Computed values

At the transition-state theory on ωB97M-V//r2SCAN+rVV10 level, the reaction Ru(tmm)(CO)3 → Ru(tmm)(CO)2* + CO (Ru(tmm)(CO)3 = tricarbonyl(trimethylenemethane)ruthenium) at a full inhibitor layer of HCOOH (bound by HCOOH + OH* → CHO2* + H2O; 1.4 per nm²), less one molecule per cell, on amorphous SiO$_{2}$ with a methylated surface, used as a model of SiOCH, having 2.8 Si-CH$_{3}$ and 1.4 OH per square nanometer (1.45 nm² slab cell, gas phase at 10 Pa) (remark: not checked against measurements; one patch of a glass that a learned potential made; the slab may have a lower form; with estimated vibrations) shows an E$_{a}$,des of the gaseous product at 250 °C (Arrhenius) of 0.22 eV and a 250 °C desorption rate constant of the gaseous product, as log10(k/s⁻¹) of 11.9.
According to transition-state theory on rev-vdW-DF2//r2SCAN+rVV10, the reaction Ru(tmm)(CO)3 → Ru(tmm)(CO)2* + CO (Ru(tmm)(CO)3 = tricarbonyl(trimethylenemethane)ruthenium) at a full inhibitor layer of HCOOH (bound by HCOOH + NH2* → CHO2* + NH3; 4.3 per nm²) on amorphous Si$_{3}$N$_{4}$ with 4.3 NH$_{2}$ and 4.3 NH per 100 Å² of surface (1.16 nm² slab cell, gas phase at 10 Pa) (remark: not checked against measurements; its edge-sharing tetrahedra may be unusually reactive; one patch of a glass that a learned potential made; the slab has a lower form; with estimated vibrations) has an E$_{a}$,des of the gaseous product at 250 °C (Arrhenius) of 0.20 eV and a 250 °C desorption rate constant of the gaseous product, as log10(k/s⁻¹) of 12.3.
According to transition-state theory on HSE06-D3(BJ)//r2SCAN+rVV10, the reaction O-H* + ZnEt2 → O-ZnEt* + C2H6 (ZnEt2 = diethylzinc) on amorphous Al2O3 with 7.2 OH per nm² (1.11 nm² cell, gas at 10 Pa) (remark: not checked against measurements; one patch of a glass that a learned potential made; the slab has a lower form) has an E$_{a}$,des of the gaseous product at 250 °C (Arrhenius) of 0.21 eV and a 250 °C desorption rate constant of the gaseous product, as log10(k/s⁻¹) of 12.9.
At the transition-state theory on rev-vdW-DF2//r2SCAN+rVV10 level, the reaction O-H* + HfCp2Cl2 → O-Hf(C5H5)2Cl* + HCl (HfCp2Cl2 = dichlorobis(cyclopentadienyl)hafnium) on amorphous HfO$_{2}$ with 6.7 OH/nm² (1.19 nm² slab cell, gas phase at 10 Pa) (remark: not checked against measurements; one patch of a glass that a learned potential made) shows an E$_{a}$,des of the gaseous product at 250 °C (Arrhenius) of 0.39 eV and a 250 °C desorption rate constant of the gaseous product, as log10(k/s⁻¹) of 11.3.